{"compound": "PbHf3O8", "space_group": "#3", "method": "r2SCAN", "bandgap (r2SCAN, SOC not included) [eV]": 2.89}
{"compound": "TiTa3O6", "space_group": "R-3", "method": "r2SCAN", "bandgap (r2SCAN, SOC not included) [eV]": 0.70}